Simulation summary

[r²SCAN] NbPt2Zn (P4/mmm): volume per atom = 15.2 A^3/atom